| Compound | System | Theory | Remark | ε(+1/0) − E_VBM, 4H-SiC [eV] | ε(+1/0) relative to the conduction band minimum of 4H-SiC, measured downward [eV] | +1/0 CTL referenced to the VBM of amorphous SiO₂ [eV] | E_C − E_t (+1/0, a-SiO₂) [eV] | ε(0/-1) − E_VBM, 4H-SiC [eV] | ε(0/-1) relative to the conduction band minimum of 4H-SiC, measured downward [eV] |
|---|---|---|---|---|---|---|---|---|---|
| substitutional carbon on the silicon site in the vicinity of the polar-face 4H-SiC/SiO₂ interface | a-SiO₂/4H-SiC(0001̄) C-face, interface 2, 5.2 Å into the a-SiO₂, site bonded to 4 O | HSE06 hybrid DFT | one site in one model; one charge is only metastable; this method missed its lab check | -0.28 | 3.42 | 1.88 | 5.60 | 5.39 | -2.26 |